Simulation summary

AcCoO3 (space group Pm-3m, no. 221) / r2SCAN+U / magnetic moment per atom 0.40 μB per atom
RbPb (space group I4_1/acd, no. 142) / r2SCAN+rVV10 / magnetic moment per atom 0.00 μB per atom
GaP (space group I-43d) / HSE06 / magnetic moment per atom 0.00 μB per atom
Ac2Ir2In (space group C2/c, no. 15) / r2SCAN / magnetic moment per atom 0.00 μB per atom
LaIrBN (space group P4/nmm) / PBE / magnetic moment per atom 0.00 μB per atom
NaOH (space group P4mm, no. 99) / r2SCAN+D3 / magnetic moment per atom 0.00 μB per atom
ZrSiSb (space group Cmcm) / r2SCAN / magnetic moment per atom 0.00 μB per atom
Gd2CdSe4 (space group I-42d, no. 122) / r2SCAN / magnetic moment per atom 0.00 μB per atom
Li2CoMn3O8 (space group R-3m, no. 166) / r2SCAN+U / magnetic moment per atom 0.43 μB per atom
Cs3NiO4 (space group P2_1/m, no. 11) / r2SCAN+rVV10 / magnetic moment per atom 0.00 μB per atom
Mg2ZnAs2 (space group Cmc2_1, no. 36) / PBE / magnetic moment per atom 0.00 μB per atom
VMoCr2Ge (space group Amm2) / r2SCAN / magnetic moment per atom 0.00 μB per atom
Cs4O(CO3) (space group Cmc2_1, no. 36) / r2SCAN / magnetic moment per atom 0.00 μB per atom
AlWCl8 (space group Cmcm, no. 63) / r2SCAN+U+rVV10 (remark: the magnetic order is undecided) / magnetic moment per atom 0.10 μB per atom
B6S (space group Pmna) / r2SCAN / magnetic moment per atom 0.00 μB per atom
Tl5Se2Br (space group I4/mcm, no. 140) / HSE06+D3 / magnetic moment per atom 0.00 μB per atom